First-principles data

[rMGGAC] Ta2O5 (Cmmm), +3% shear strain between [001] and [100]: calculated band gap = 2.8 eV; vs measured: unstrained Ta2O5 (phase not stated): band gap 3.9 eV
[PBEsol] MgNiP (I4/mmm): volume = 14 Å³ per atom